Formula, Symmetry, Functional, Conduction-band effective mass [m_0]
AlIrZrMg, F-43m, rSCAN, 1.25